First-principles data

| compound | symmetry | case | functional | remark | result |
|---|---|---|---|---|---|
| BaGd$_2$Sc$_2$O$_7$ | #136 | - | DFT (r2SCAN) | - | rms vibrational amplitude of barium in the c direction at 298 K 0.078 angstrom; u$_{rms}$,⊥c(Ba, 298 K) 0.084 angstrom; rms vibrational amplitude of gadolinium in the c direction at 298 K 0.062 angstrom; u$_{rms}$,⊥c(Gd, 298 K) 0.068 angstrom; rms vibrational amplitude of scandium in the c direction at 298 K 0.070 angstrom; u$_{rms}$,⊥c(Sc, 298 K) 0.057 angstrom |
| Zn$_2$SiF$_8$ | #12 | - | DFT (r2SCAN) | - | high-frequency relative permittivity 2.25; ionic contribution to the dielectric constant 6.35; refr. index 1.50; birefringence Δn 0.015; below-bandgap Fresnel reflectance 0.040; electronic polarisability 8.30 Å³ per formula unit |
| TiSn2O6 | P42/mnm | electrons | r2SCAN with spin–orbit coupling | - | Seebeck coefficient at 300 K and a carrier concentration of 1e+18 cm⁻³ -514 uV/K; Seebeck coefficient at 300 K and a carrier concentration of 1e+19 cm⁻³ -318 uV/K; Seebeck coefficient at 300 K and a carrier concentration of 1e+20 cm⁻³ -141 uV/K; Seebeck coefficient at 300 K and a carrier concentration of 1e+21 cm⁻³ -45 uV/K |
| Pb$_3$Zn$_3$WO$_6$(PO$_4$)$_2$ | #150 | - | DFT (r2SCAN) | - | largest linear electro-optic coefficient 6.22 pm/V; max. electro-optic FOM (n³r) 51.2 pm/V; largest n³r divided by the dielectric constant along the field 2.17 pm/V |
| In2Ti2O7 | C2/m | at 600 K | DFT (r2SCAN) | - | phonon frequency below which 50% of the heat is carried 60 1/cm; phonon frequency below which 90% of the heat is carried 289 1/cm |
| AgRu(PO4)2 | C2/m | at 600 K | DFT (r2SCAN) | - | phonon frequency below which 50% of the heat is carried 99 1/cm; phonon frequency below which 90% of the heat is carried 306 1/cm |
| GeSbS | #52 | evaluated at temperature T = 600 K | r2SCAN+rVV10 | - | median group velocity v$_g$ of the heat carriers in the most thermally resistive direction 1.0 km s⁻¹; median τ$_{ph}$ (heat carriers, lowest-κ direction) 51 ps |
| BiTeSe | #12 | - | r2SCAN with spin–orbit coupling | The undoped crystal's own electrons and holes change the coefficient by 10 μV/K or more up to 10¹⁹ per cm³ at 300 K, up to 10²⁰ at 600 K and up to 10²⁰ at 900 K, and the second set's often at heavier doping and lower temperature too. Those values, of which some even have their sign reversed, hang on the gap, and on giving electrons and holes the same relaxation time. r2SCAN usually makes a gap too narrow. HSE06 gives these bands a gap of 0.04 eV | undoped σ/τ along the least conducting axis at 300 K 0.23 ×10¹⁸ per Ω m s; undoped σ/τ along the least conducting axis at 600 K 1.7 ×10¹⁸ per Ω m s; undoped σ/τ along the least conducting axis at 900 K 4.6 ×10¹⁸ per Ω m s |